Simulation summary

- YZr2 (Cmcm): DFT (r2SCAN) calculated band gap 0.00 eV
- CsVO3 (Pbcm): r²SCAN+rVV10 density 4.13 g/cm³, energy above competing phases -22 meV/atom, cohesive energy 5.44 eV/atom
- SrS4 (C2): DFT (r2SCAN) density 2.65 g/cm³, energy above competing phases 129 meV/atom
- Na2BaPb (Pmmn): DFT (r2SCAN) volume 36.9 Å³ per atom